{"compound": "cyclic adsorbate cyclo[CH(CH2CH3)CH2CH2CH2CH2] on a Rh(211) slab", "method": "optB88-vdW//rev-vdW-DF2", "remark": "the same calculation in rev-vdW-DF2 missed its lab check on binding energies", "adsorption Gibbs free energy ΔG_ads(T, p) at T = 200 °C and p = 10 Pa, harmonic approximation [eV]": 0.09, "adsorption Gibbs free energy ΔG_ads(T, p) at T = 300 °C and p = 10 Pa, harmonic approximation [eV]": 0.35, "adsorption Gibbs free energy ΔG_ads(T, p) at T = 400 °C and p = 10 Pa, harmonic approximation [eV]": 0.61}
{"compound": "layered hexagonal phase of GaN containing zinc at 8.33% and niobium at 4.17% of the cation sites, constrained to stay flat", "system": "zero pressure, one Ga42Zn4Nb2N48 SQS", "method": "r2SCAN+rVV10", "ECN(Ga)": 3.5, "mean bond distance of Ga to its bonded neighbours [Å]": 1.938, "ECN(Zn)": 3.3, "mean bond distance of Zn to its bonded neighbours [Å]": 1.991, "ECN(Nb)": 3.9, "mean bond distance of Nb to its bonded neighbours [Å]": 1.972}
{"compound": "HCHO adsorbed on the Si-terminated (112) surface of tetragonal MoSi2", "method": "r2SCAN+rVV10//rev-vdW-DF2", "remark": "the same calculation in rev-vdW-DF2 missed its lab check on binding energies", "adsorption Gibbs free energy ΔG_ads(T, p) at T = 200 °C and p = 10 Pa, harmonic approximation [eV]": -0.68, "adsorption Gibbs free energy ΔG_ads(T, p) at T = 300 °C and p = 10 Pa, harmonic approximation [eV]": -0.42, "adsorption Gibbs free energy ΔG_ads(T, p) at T = 400 °C and p = 10 Pa, harmonic approximation [eV]": -0.16}
{"compound": "wurtzite GaN", "space_group": "P63mc, #186", "system": "point defect H_i, charge 0, spin 1/2, about C3v symmetry, nucleus: Ga with 4 N at 1.95 Å, 3.97 Å from the atom with the most spin, mean of 3 alike", "method": "r2SCAN on HSE06 geometries", "remark": "this charge is never the stable one", "⁶⁹Ga quadrupolar coupling constant CQ [MHz]": 1.75, "spin-up minus spin-down electron count in the atom's Voronoi cell [electrons]": 0.002}
{"compound": "tetragonal ordered Ge0.25Si0.75", "space_group": "P-4m2, #115", "system": "point defect Se_Ge, ordered phase of the alloy", "method": "DD-RSH-CAM", "remark": "a further charge may be stable; this method missed its lab check", "max. stable charge state q [e]": 2, "lowest stable net charge [e]": 0.00}
{"compound": "reaction Ru(C2H5)Cp(CO)2(g) + 16 N2O(g) → Ru(s) + 9 CO2(g) + 5 H2(g) + 16 N2(g)", "method": "ωB97M(2) with measured sublimation enthalpies", "remark": "the same calculation in ωB97M-V missed its lab check", "ΔH(298 K) of reaction [eV]": -47.65}
{"compound": "SiCl2N(CH3)2 adspecies on the Si termination of CoSi2(111)", "method": "RPBE//rev-vdW-DF2", "remark": "the same calculation in rev-vdW-DF2 missed its lab check", "ΔE_form against gas-phase CH4, NH3, SiH4, HCl and H2 [eV]": 0.14}
{"compound": "Si0.5Ge0.5(100)-(2×1), with one Cl on each dimer atom", "system": "etch step (*Ge)2(*GeCl)SiCl → the surface without it + SiCl2(g) (SiCl2 leaving, with its neighbour's Cl), at the Si that starts bonded to Cl at 2.04, Ge at 2.38, Ge at 2.39 and Ge at 2.46 Å, whose 2.39 Å bond breaks, whose 2.38 Å bond breaks, whose 2.46 Å bond breaks, 1.22 nm² cell", "method": "r2SCAN+rVV10", "remark": "one random arrangement of the alloy", "zero-point correction to the activation barrier [eV]": -0.07}
{"compound": "gas-phase reaction H2 → 2 H", "method": "PBE0-D3(BJ)", "remark": "not checked against measurements", "reaction enthalpy at 298 K [kJ/mol]": 414.9, "entropy change of the reaction at 298 K and 1 bar [J/(mol K)]": 99}
{"compound": "dissociation of adsorbed AlF2I into adsorbed AlF2 and I on the Al/Ni-terminated NiAl(110) surface", "method": "optB88-vdW//rev-vdW-DF2", "remark": "this method puts whole depositions too far uphill; a bond is so stretched that an adsorbate may be little more than its pieces", "surface reaction energy ΔE, each adsorbate in its own cell [eV]": -0.06}
{"compound": "Si(100)-(2×1) with H-Si-Si-H surface dimers (one H per dimer atom)", "system": "reaction Si-H* + Si(nPr)(OMe)3 → Si-OMe* + SiH(nPr)(OMe)2 (Si(nPr)(OMe)3 = trimethoxy(propyl)silane), 1.18 nm² supercell", "method": "ωB97M-V//r2SCAN+rVV10", "remark": "r2SCAN+rVV10 missed its lab check on barriers", "energy barrier with respect to the adsorbed state [eV]": 1.36, "TS energy relative to separated reactants [eV]": 0.75}
{"compound": "Ru_i in amorphous Hf2Si2O5N2", "system": "q = +2 e, Fermi level in mid-gap, arithmetic mean over the global-minimum sites of the cells", "method": "PBEsol on r2SCAN geometries", "remark": "not checked against measurements; a learned potential made the glass; this method may prefer other sites", "heat of solution relative to bulk Ru [eV]": 3.30, "solution energy referenced to the isolated Ru atom [eV]": -4.47}
{"compound": "tetragonal Ta3B2", "space_group": "P4/mbm, #127", "system": "(001) single crystal, transport along [100], fully diffuse surface scattering (p = 0)", "method": "r2SCAN + a Boltzmann size-effect model", "remark": "not checked against measurements; its bulk resistivity comes from a calculation that missed its lab check", "resistivity of a 5 nm wide square wire at 295 K [μΩ-cm]": 58.1, "resistivity of a 10 nm wide square wire at 295 K [μΩ-cm]": 34.4, "resistivity of a 20 nm wide square wire at 295 K [μΩ-cm]": 22.3}
{"compound": "cyclo[C(CHCH3)CHCHCHCH]* + * → cyclo[C(CHCH2)CHCHCHCH]* + H* over Mo(110)", "method": "r2SCAN+rVV10//rev-vdW-DF2", "remark": "the same calculation in rev-vdW-DF2 missed its lab check", "activation energy (Ea) relative to the adsorbed reactant state [eV]": 0.30, "transition-state energy relative to the gas-phase reactant [eV]": -3.82}
{"compound": "gaseous PCl2(SMe)", "method": "PBE0-D3(BJ)", "r(P-Cl) between the central atom and the ligand [Å]": 2.068, "r(P-S) between the central atom and the ligand [Å]": 2.079, "intrinsic atomic orbital (IAO) charge of the central P atom [e]": 0.58, "QTAIM atomic charge q(P) at the central atom [e]": 1.38}
{"compound": "PdSi", "space_group": "Pnma", "system": "interstitial Si, in an open site, not as a dumbbell, lowest such form found", "method": "PBEsol + dilute-defect thermodynamics", "remark": "not checked against measurements", "effective defect formation energy E_f,eff from the local Arrhenius slope of concentration at 300 °C, stoichiometric compound [eV]": 3.24, "apparent activation energy of defect formation at 300 °C for a 0.2 at.% Pd excess [eV]": 4.05, "apparent activation energy of defect formation at 300 °C for a 0.2 at.% Si excess [eV]": 2.41}
{"compound": "low-density a-InGaZnO4 (ρ = 5.53 g/cm³)", "system": "O atom (bonded to 2 In and 1 Zn; to 3 In and 1 Zn without the defect; 3.89 Å from the defect) at an O vacancy (charge +2; the missing O was bonded to 2 In, 1 Ga and 1 Zn; nearest metals Ga at 2.0 Å, Zn at 2.0 Å, In at 2.2 Å, In at 2.7 Å and In at 2.8 Å)", "method": "LAK on r2SCAN geometries", "remark": "such values missed their lab check; a learned potential made the glass; the sign means little, as η is near 1", "¹⁷O quadrupolar coupling constant C_Q [MHz]": -3.24}
{"compound": "cubic NiSi2", "space_group": "Fm-3m, #225", "system": "free-standing 1.24 nm thick (111) film, 12 atomic layers thick, terminated on each side by Si 0.78 Å above the next Ni plane before relaxation, ordered top-side Cl adsorption at 8×10¹⁴ atoms/cm², [10-1] transport at 300 K", "method": "RPBE on rescaled r2SCAN geometries", "remark": "not checked against measurements", "ballistic conductance per unit width [G₀/nm]": 7.28, "ballistic conductance normalised to cross-sectional area [×10¹⁵ S/m²]": 0.446, "area-normalized ballistic conductance relative to bulk": 0.749, "conductivity relative to bulk at the same constant relaxation time": 0.631, "ballistic conductance normalised by that of the bare film for the same transport direction": 0.827}
{"compound": "m-ZrO2 (100) slab in vacuum (P21/c, 6 cation layers)", "system": "2 H2O adsorbed on each surface per 28 Å² cell", "method": "r2SCAN+rVV10", "remark": "not checked against measurements", "average Bader charge per cation in cation layer 1 from each surface, both sides averaged [e]": 2.67, "average Bader charge per cation in cation layer 2 from each surface, both sides averaged [e]": 2.67, "average Bader charge per cation in cation layer 3 from each surface, both sides averaged [e]": 2.67}
{"compound": "Al(CH3) adsorbed on Pt(111)", "method": "rev-vdW-DF2", "net Bader charge of the adsorbate [e]": 1.44, "ΔΦ upon adsorption (1 adsorbate per 1.29 nm²) [eV]": -0.45, "highest-frequency harmonic mode of the adsorbate [cm-1]": 3030}
{"compound": "the gas-phase dissociative electron attachment e⁻ + Y(iPr-fmd) → Y + iPr-fmd⁻", "system": "iPr-fmd: N,N'-diisopropylformamidinato", "method": "B2GP-PLYP-D3(BJ)//ωB97X-D3(BJ)", "remark": "not checked against measurements; an atom's spin-orbit lowering may be too small", "0 K thermochemical threshold energy [eV]": 2.78}
{"compound": "second transition state in the aqueous cleavage of the Si-N bond of SiF3-NHSiH3 (a cluster model of silicon nitride) by water (helped by NH4⁺)", "system": "3 further explicit waters, etchant at 1 mol/L, associative path; at this point: H transfer", "method": "B3LYP-D4/C-PCM", "interatomic distance r(Si-N) for the bond to the departing group [Å]": 1.737, "imaginary frequency magnitude [cm-1]": 411}
{"compound": "zinc-blende InP", "system": "point defect Au_In, M_tot = 1 μ_B at q = -1, M_tot = 0 μ_B at q = -2", "method": "DD-r2SCAN", "remark": "such barriers missed their lab check, and real ones can be far lower", "classical electron capture barrier at charge -1 from the configuration coordinate diagram [eV]": 0.35, "Marcus barrier for conduction-band electron capture by the -1 charge state [eV]": 0.36, "Marcus activation energy for hole capture by the defect in charge state -2 [eV]": 1.04}
{"compound": "corundum (Al2O3)", "system": "point defect Sr_Al", "method": "r2SCAN", "net atomic charge of Sr from Bader analysis, defect charge state -1 [e]": 1.51}
{"compound": "substitutional fluorine impurity (F_O) in an amorphous oxide of In and Ga in the atomic ratio 3:1", "system": "defect charge +1, fluoride anion with In–F bonds of 2.25 Å, 2.33 Å and 2.56 Å", "method": "r2SCAN", "remark": "a learned potential made the glass", "wavenumber of the highest harmonic normal mode of the defect in a frozen host [cm-1]": 294, "q_Bader of that F [e]": -0.82}
{"compound": "amorphous In-Ga-Zn oxide (In:Ga:Zn = 2:1:1)", "system": "O atom (bonded to 1 In and 3 Zn; 3.60 Å from the defect) at an O vacancy holding one H (charge +1; as H on metal; the missing O was bonded to 2 In and 1 Ga; nearest metals In at 2.1 Å, In at 2.1 Å, Ga at 2.8 Å, Zn at 3.7 Å and Ga at 3.9 Å)", "method": "r2SCAN", "remark": "such values missed their lab check; a learned potential made the glass; includes a lasting rearrangement of the glass", "¹⁷O quadrupolar coupling constant C_Q [MHz]": 4.69, "quadrupolar asymmetry parameter ηQ": 0.69}
{"compound": "Zn-site-doped ZnO (P63mc, [Mo]/([Mo]+[Zn]) = 2.78%, N_Mo = 1.2×10²¹ cm⁻³)", "system": "non-SOC calculation, ordered array of charge-neutral dopants, undoped r2SCAN cell parameters, dopant point group 3m", "method": "LAK on r2SCAN geometries", "remark": "not checked against measurements", "mean energy of the second-lowest minority-spin Mo d level in the conduction band (above the valence band edge) [eV]": 3.44, "bottom of the second-lowest minority-spin Mo d level in the conduction band (above the valence band edge) [eV]": 3.40, "top of the second-lowest minority-spin Mo d level in the conduction band (above the valence band edge) [eV]": 3.66, "filling of the second-lowest minority-spin Mo d level in the conduction band [%]": 0.0, "share on Mo of the second-lowest minority-spin Mo d level in the conduction band [%]": 73}
{"compound": "H3O⁺-assisted cleavage of the Si–O bond by H3PO4 in water for the SiF3-OSi(OH)3 cluster model of SiO2", "system": "explicit solvation by 3 extra waters, 1 molar etchant in preassociated form, associative channel", "method": "r2SCAN-D4/SMD//B3LYP-D4", "remark": "this method missed its lab check; in ωB97M-V/SMD it lies below a neighboring minimum, so is no barrier from that side", "ΔG at 25 °C from the separated reactants to the first transition state (Si–O bond formation with hydrogen transfer) [kJ/mol]": 17.0, "G_rel(TS2) at 25 °C (Si–O bond making, isolated reactants = 0) [kJ/mol]": 33.6}
{"compound": "adsorbed Ta[N(CH3)2]5 on the aluminum-terminated (110) surface of Al3Ta", "method": "detailed balance with unit sticking on r2SCAN+rVV10//rev-vdW-DF2", "remark": "the same calculation in rev-vdW-DF2 missed its lab check on binding energies", "common logarithm of the desorption rate coefficient k_des in s⁻¹ at 200 °C": 9.7, "common logarithm of the desorption rate coefficient k_des in s⁻¹ at 300 °C": 11.2, "common logarithm of the desorption rate coefficient k_des in s⁻¹ at 400 °C": 12.2}
{"compound": "vacancy-compensated Sm-doped Pca2₁ Hf0.5Zr0.5O2, Sm on 6.25% of cation sites and vacancies on 1.56% of O sites", "system": "zero pressure, one Hf15Zr15Sm2O63 SQS", "method": "r2SCAN+rVV10", "volumetric mass density [g/cm3]": 8.172, "effective polar phonon frequency ω_eff [cm-1]": 300}
{"compound": "the gas-phase ligand exchange TiCl4 + AlH(CH3)2 → TiHCl3 + Al(CH3)2Cl", "method": "collision-limit rate theory on ωB97M-V//ωB97X-D3(BJ)", "remark": "not checked against measurements; no saddle was found, and the real rate may be far lower", "base-10 logarithm of an upper limit to the limiting high-pressure rate constant k∞ in cm³ molecule⁻¹ s⁻¹ at 100 °C": -9.5, "base-10 logarithm of an upper limit to the limiting high-pressure rate constant k∞ in cm³ molecule⁻¹ s⁻¹ at 200 °C": -9.4, "base-10 logarithm of an upper limit to the limiting high-pressure rate constant k∞ in cm³ molecule⁻¹ s⁻¹ at 300 °C": -9.4, "base-10 logarithm of an upper limit to the limiting high-pressure rate constant k∞ in cm³ molecule⁻¹ s⁻¹ at 400 °C": -9.4}
{"compound": "distorted, bare (100) slab of cubic TaN", "system": "surface Ta atom (bonded to 5 N, and to Cl of the adsorbate; 0.6 Å below the adsorbate-free surface's top heavy atom; one of 4 alike) beside intact adsorbed HfCl4, surface coverage 0.65 nm⁻²", "method": "r2SCAN ΔSCF on r2SCAN+rVV10 geometries", "remark": "its lab check passed, but had no case like this; the thin slab distorts; the surface is metastable, as it has a lower form; the slab is probably too thin, so it may be 0.4 eV off", "Ta 4f7/2 chemical shift referenced to the substrate's own Ta 4f7/2 line [eV]": -0.22, "initial-state component of the Ta 4f7/2 binding energy shift with respect to the substrate line [eV]": -0.31, "final-state (screening) contribution to the Ta 4f7/2 binding energy shift from the substrate line [eV]": 0.09}